Calculated properties

ScIn2AlN4 (I-4), (100) surface, 4.8 Å film | HSE | computed smallest direct gap: 1.643 eV
Ca5SrS6 (010) surface (C2/m), 12.1 Å film | HISS | computed smallest direct gap: 3.629 eV
scandium thiophosphate (P-1) | HISS | computed smallest direct gap: 3.492 eV | directionally averaged hole effective mass (harmonic mean): 1.258 m_0
HfTl2Br2I4 (C2/m) | TASK | computed smallest direct gap: 3.245 eV
perovskite GaYO3 (100) surface (Pnma), 5.5 Å film | r²SCAN+D3(BJ)-ATM | computed smallest direct gap: 3.262 eV
RbKS (Pnma), (010) surface, 9.9 Å film | HSE | computed smallest direct gap: 2.485 eV
ThLi2K2S4 (C2/m) | GAM | computed smallest direct gap: 3.027 eV
SrZn2F6 (C2/m), (010) surface, 8.0 Å film | r²SCAN+SOC | computed smallest direct gap: 5.288 eV